DFT results

## amorphous InGaZnO4 (cooled at 3 K/ps), Ga atom (bonded to 4 O; 2.93 Å from the defect) at an O vacancy holding two H (charge 0; as two H on metals; the missing O was bonded to 3 Ga; nearest metals Ga at 1.6 Å, Ga at 2.1 Å, Ga at 2.8 Å, Ga at 2.9 Å and Zn at 3.3 Å)
LAK on r2SCAN geometries results
remark: such values missed their lab check; a learned potential made the glass; includes a lasting rearrangement of the glass
C_Q (e²qQ/h) of ⁷¹Ga: 18.2 MHz

## a-InGaO (In:Ga = 1:5), Ga atom (bonded to 5 O; 3.56 Å from the defect) at an O vacancy holding two H (charge +2; as one H on metal and a hydroxyl; the missing O was bonded to 3 Ga; nearest metals Ga at 2.0 Å, Ga at 2.2 Å, Ga at 2.6 Å, Ga at 3.2 Å and Ga at 3.4 Å)
r2SCAN results
remark: such values missed their lab check; a learned potential made the glass
C_Q (e²qQ/h) of ⁷¹Ga: 23.2 MHz
asymmetry parameter η of the electric field gradient tensor: 0.62

## amorphous Ga2O3, Ga atom (bonded to 4 O; to 5 O without the defect; 2.85 Å from the defect) at interstitial H (charge -1; as H on metal; nearest metals Ga at 1.6 Å, Ga at 1.9 Å, Ga at 2.8 Å, Ga at 2.9 Å and Ga at 2.9 Å)
LAK on r2SCAN geometries results
remark: such values missed their lab check; a learned potential made the glass; usually not the lowest form at this charge
C_Q (e²qQ/h) of ⁷¹Ga: -20.7 MHz